Computed values

We ran optB88-vdW//r²SCAN+rVV10 on the reaction O-[C3H9Si]* + Ru(EtCp)(dmpd) → O-Ru(EtCp)* + [C3H9Si]dmpd (Ru(EtCp)(dmpd) = (2,4-dimethylpentadienyl)(ethylcyclopentadienyl)ruthenium) at a full inhibitor layer of (dimethylamino)trimethylsilane (bound by SiMe3(NMe2) + H* → SiC3H9* + C2H7N; 2.8 per nm²), less one molecule per cell, on amorphous SiO2 with 4.1×10¹⁴ OH/cm² (1.45 nm² of surface per supercell) (remark: not checked against measurements; one patch of a glass that a learned potential made; the separated products may be too high; the slab has a lower form) and found that its reaction energy including product desorption, relative to the separated reactants is 2.85 eV.